Crystal & System & Method & Remark & Hirshfeld-partitioned spin magnetization on Cr [Bohr magnetons] & N↑ − N↓ [Bohr magnetons] \\
\hline
one Cr atom on free-standing pristine monolayer 1H-WSe2, at 4% biaxial tension & where it lands & r²SCAN+rVV10 & the spin state depends on the k-mesh & 4.38 & 4 \\